DFT results

Task: estimate the GGA-PBEsol result for LaBe$_2$H$_7$ [P2$_1$].
Answer: net spin moment 0.00 μB/atom

Q: What does GGA-PBE give for CaY2Se4 [I-42d]?
A: The net spin moment is 0.00 μB/atom.

Task: estimate the r²SCAN result for RbCrI$_3$ [Pnma].
Answer: largest site-resolved magnetic moment 3.83 μ_B, magnetization 0.25 T, magnitude of the spin polarisation of the Fermi-level density of states 100 % and magnetic energy difference ΔE = E$_{other}$ − E$_{FM}$ (lowest-energy other order) 81 meV per magnetic atom

Task: estimate the the RPA on formation and cohesion (on PBEsol's orbitals) result for CaBe$_2$AsP [P3m1] (remark: from grey As).
Answer: RPA-calculated E$_{form}$ -0.78 eV/atom

Task: estimate the r2SCAN+rVV10 result for K$_2$CuSbSe$_4$ [C2].
Answer: net spin moment 0.00 μB/atom

Q: What does HSE give for La$_2$HfN$_2$Se$_2$ [I4/mmm]?
A: The calculated minimum direct energy gap is 1.73 eV.

Q: What does r2SCAN+rVV10 give for TlPdCl$_3$ [Cmcm]?
A: The E$_{form}$ is -0.90 eV/atom.

Q: What does r²SCAN give for Ru2FeHf [Fm-3m, no. 225]?
A: The E$_{form}$ is -0.35 eV/atom.